Calculated properties

At the SevenNet-l3i5 (machine-learned potential) level, ordered Ge0.875Sn0.125 (P3m1, #156) (under biaxial strain of +3% in the (0001) plane, other dimensions fixed) shows a strain energy per atom of 15.88 meV/atom and a mean biaxial stress (tension positive) of 3.164 GPa.

According to PBEsol0, ordered Si0.5Ge0.5 (P3m1, #156) (under biaxial strain of +2% in the (10-10) plane, other dimensions fixed) (remark: doubtful: the k-points may have missed a band edge, or a crossing of bands) has a calculated band gap E_g of 1.5 eV. When Si0.5Ge0.5 (alloy, amorphous) is measured, the optical gap is 1.43 eV (film, hydrogenated a-Si,Ge:H, about 50 at.% Ge, magnetron sputtered, Tauc plot).

At the r²SCAN level, Bi2MnSr (I-4m2, #119) (uniaxial strain ε = +2.25% along [110]) shows a net spin moment of 0.0 Bohr magnetons per atom.

According to GGA-PBEsol, Ti2CSi (Pmm2, #25) (biaxial ε_∥ = +1.6%, (001) plane) has a longest Ti bond length in the first coordination shell of 2.222 Å and an out-of-plane strain ε_⊥ for the (001) orientation of -1.068 %.

At the DFT-LDA level, AlTi4CuSe8 (F-43m, #216) shows a calculated band gap E_g of 0.0 eV.

According to r²SCAN, MoW4CAs4 (P3m1, #156) (biaxial ε_∥ = -2.25%, (11-20) plane) has a calculated band gap E_g of 0.0 eV.

At the PET-OMAD-S (machine-learned potential) level, Sn7Si (P3m1) shows a c44 of 16.52 GPa, a ν_H of 0.309, an empirically estimated Vickers hardness of 2.859 GPa, a longitudinal wave velocity of the polycrystalline aggregate of 3.542 km/s, a transverse acoustic velocity v_T in polycrystalline form of 1.864 km/s and a Θ_D (elastic) of 194.0 K.

According to CHGNet 0.3.0 (machine-learned potential), Ta2NbO6 (P-3m1, #164) (biaxial ε_∥ = +2.4%, (0001) plane) has a strain energy per atom of 8.172 meV/atom and a mean biaxial stress (tension positive) of 5.949 GPa.